{"formula": "monoclinic hafnium oxide", "case": "(Ti_Hf–S_O) defect complex, charge -1, spin 1/2, on the O site with 3 Hf at a mean 2.08 Å, about C1 symmetry, nucleus: O with 1 Ti at 2.12 Å and 3 Hf at 2.14 to 2.25 Å, 2.12 Å from the atom with the most spin", "xc": "hybrid DFT (HSE06)", "principal ¹⁷O hyperfine value (smallest in size) [MHz]": -2.70, "principal ¹⁷O hyperfine value (middle in size) [MHz]": 3.32, "principal ¹⁷O hyperfine value (largest in size) [MHz]": 4.06, "core-polarization part of the isotropic ¹⁷O hyperfine coupling [MHz]": 0.47}
{"formula": "corundum (alumina)", "case": "(La_Al–Ga_Al) defect complex, charge +2, spin 1, about C1 symmetry, nucleus: O with 4 Al at 1.87 to 2.24 Å and 1 O at 2.11 Å, 7.3 Å from the atom with the most spin", "xc": "hybrid DFT (HSE06)", "principal ¹⁷O hyperfine value (smallest in size) [MHz]": 17.7, "principal ¹⁷O hyperfine value (middle in size) [MHz]": 17.7, "principal ¹⁷O hyperfine value (largest in size) [MHz]": -120, "core-polarization part of the isotropic ¹⁷O hyperfine coupling [MHz]": 38.8}